SrLaAl2Si2 in P-3m1
functional: DFT (r2SCAN)
electrical resistivity at 300 K: 58 μΩ-cm

SnCSi₆ in P4̄2m, no. 111
functional: DFT-PBEsol
remark: without LO-TO splitting
highest optical phonon frequency at Γ: 570 cm⁻¹

Zn6HgSe3Te4 in R3m
functional: hybrid DFT (HSE06)
theoretical bandgap energy: 0.6 eV

InTl₂NaBr₄ in P2/m, no. 10
functional: DFT-PBEsol
remark: doubtful
orientationally averaged effective hole mass (harmonic average): 0.268 m0

Zn₂Cd₃SeTe₄ in I4̄m2, no. 119
functional: PET-OMat-S+D3(BJ) (machine-learned potential)
remark: without LO-TO splitting
highest optical phonon frequency at Γ: 194 cm⁻¹

In₂Pd in Fm3̄m, no. 225
functional: MS2
cell volume per atom: 21 A^3/atom

Cd₃ZnMg₂Se₃Te₃ in Cm, no. 8
functional: rMS-RPBEl
cell volume per atom: 31 A^3/atom

AlB2 in P6/mmm, +1% uniaxial strain along [0001], other dimensions held
functional: hybrid DFT (HSE06)
frequency of the lowest Γ-point optical mode (negative values denote imaginary frequencies): 290.5 cm⁻¹